Calculated properties

Task: estimate the r²SCAN result for Fe3Se4 (space group C2/m).
Answer: interband ε2 (3 eV) 7.5 and interband ε2 (5 eV) 4.8

Q: What does r²SCAN give for La4PtAl (space group P21/m)?
A: The interband ε2 (3 eV) is 8.7 and the interband ε2 (5 eV) is 6.6.

Q: What does r²SCAN give for Ru4AgGa5 (space group P4/mmm)?
A: The interband ε2 (3 eV) is 11 and the interband ε2 (5 eV) is 8.1.

Task: estimate the r²SCAN result for La₂Pt₃Ga₂ (space group Cmcm, #63).
Answer: interband ε2 (0.5 eV) 92, interband ε2 (0.75 eV) 47, interband ε2 (1 eV) 31, interband ε2 (1.25 eV) 24, interband ε2 (1.5 eV) 18 and interband ε2 (2 eV) 14